First-principles data

orthorhombic Rh5Ga2As (rhodium gallium arsenide) (Pbam) / r²SCAN / permittivity at 633 nm (ε1) 1.4 / permittivity at 633 nm (ε2) 29
orthorhombic BaNiGa3 intermetallic (Cmcm) / r²SCAN / permittivity at 633 nm (ε1) -7.8 / permittivity at 633 nm (ε2) 13
perovskite-type NdRh3B / r²SCAN / permittivity at 633 nm (ε1) 13 / permittivity at 633 nm (ε2) 27
orthorhombic CaZn2AlSi (calcium zinc aluminum silicide) (Imm2) / r²SCAN / permittivity at 633 nm (ε1) 12 / permittivity at 633 nm (ε2) 20
tetragonal Ca2Pt3GaSi4 (calcium platinum gallium silicide) (P-4m2) / r²SCAN / permittivity at 633 nm (ε1) -6.8 / permittivity at 633 nm (ε2) 12
tetragonal ScIn2Al intermetallic (P4/mmm) / r²SCAN / permittivity at 633 nm (ε1) -10 / permittivity at 633 nm (ε2) 42
hexagonal YZrB4 (yttrium zirconium boride) (P6/mmm) / r²SCAN / permittivity at 633 nm (ε1) 10 / permittivity at 633 nm (ε2) 11
hexagonal HfZrBiP (hafnium zirconium bismuth phosphide) (P-6m2) / r²SCAN / permittivity at 633 nm (ε1) 5.2 / permittivity at 633 nm (ε2) 17
orthorhombic ScCu2Ga3 intermetallic (Immm) / r²SCAN / permittivity at 633 nm (ε1) -5.9 / permittivity at 633 nm (ε2) 29
orthorhombic ScCo2Al10 intermetallic (Cmcm) / r²SCAN / permittivity at 633 nm (ε1) -0.67 / permittivity at 633 nm (ε2) 34
tetragonal YZnGa5 intermetallic (P4/mmm) / r²SCAN / permittivity at 633 nm (ε1) -22 / permittivity at 633 nm (ε2) 22
tetragonal ZnGa4Al4 intermetallic (I4/mmm) / r²SCAN / permittivity at 633 nm (ε1) -59 / permittivity at 633 nm (ε2) 22
monoclinic Y2MgRh2 intermetallic (C2/c) / r²SCAN / permittivity at 633 nm (ε1) 1.9 / permittivity at 633 nm (ε2) 18
tetragonal Co2HfIn intermetallic (P4/mmm) / r²SCAN / permittivity at 633 nm (ε1) 12 / permittivity at 633 nm (ε2) 22
orthorhombic In5GaSn intermetallic (Imma) / r²SCAN / permittivity at 633 nm (ε1) -41 / permittivity at 633 nm (ε2) 18
orthorhombic TbReB4 (terbium rhenium boride) (Pbam) / r²SCAN / permittivity at 633 nm (ε1) 8.1 / permittivity at 633 nm (ε2) 16
Ti2Ni2GeSb (I-42d) / r²SCAN / permittivity at 633 nm (ε1) 22 / permittivity at 633 nm (ε2) 17
hexagonal Mg2CuZn3 intermetallic (P6_3/mmc) / r²SCAN / permittivity at 633 nm (ε1) -21 / permittivity at 633 nm (ε2) 25
HgGeSe (C2/m) / r2SCAN+rVV10 / permittivity at 633 nm (ε1) 11 / permittivity at 633 nm (ε2) 9.4
cubic HfZrIrCu intermetallic (F-43m) / r²SCAN / permittivity at 633 nm (ε1) -5.5 / permittivity at 633 nm (ε2) 11
orthorhombic YCoAl3 intermetallic (Pnma) / r²SCAN / permittivity at 633 nm (ε1) 4.8 / permittivity at 633 nm (ε2) 13
In4As3Te (I-42m) / r2SCAN+rVV10 / permittivity at 633 nm (ε1) 8.5 / permittivity at 633 nm (ε2) 0.49
PdPtAuIn (Pmmm) / r²SCAN / permittivity at 633 nm (ε1) -9.0 / permittivity at 633 nm (ε2) 25
CaAuZnGe2 (I-4m2) / r²SCAN / permittivity at 633 nm (ε1) 0.76 / permittivity at 633 nm (ε2) 16
orthorhombic Ca4Ag3In intermetallic (Pmm2) / r²SCAN / permittivity at 633 nm (ε1) -9.7 / permittivity at 633 nm (ε2) 9.3
monoclinic MnCrS4 (manganese chromium sulfide) (P2/m) / r2SCAN+rVV10 / permittivity at 633 nm (ε1) 6.8 / permittivity at 633 nm (ε2) 9.0
monoclinic ordered ScGe0.5Si0.5 (P2_1/m) / r²SCAN / permittivity at 633 nm (ε1) 6.0 / permittivity at 633 nm (ε2) 13
tetragonal BaMg2AuGe (barium magnesium gold germanide) (I4mm) / r²SCAN / permittivity at 633 nm (ε1) 3.4 / permittivity at 633 nm (ε2) 27
orthorhombic EuSn intermetallic (Cmcm) / r²SCAN / permittivity at 633 nm (ε1) 10 / permittivity at 633 nm (ε2) 12
orthorhombic Pd5PtZn6 intermetallic (Immm) / r²SCAN / permittivity at 633 nm (ε1) -6.8 / permittivity at 633 nm (ε2) 9.2
cubic BiCu3Ni4O12 (bismuth copper nickel oxide) (Im-3) / r2SCAN+U / permittivity at 633 nm (ε1) 2.7 / permittivity at 633 nm (ε2) 7.5
Ta2NbRu (Fm-3m) / r²SCAN / permittivity at 633 nm (ε1) -6.0 / permittivity at 633 nm (ε2) 28